the gas-phase dissociative ionization e⁻ + SiCl2(thf) → SiCl2 + THF⁺ + 2 e⁻, thf: tetrahydrofuran by r²SCAN-D4//ωB97X-D3(BJ) (remark: not checked against measurements) -> Eth (thermochemical, 0 K) 9.74 eV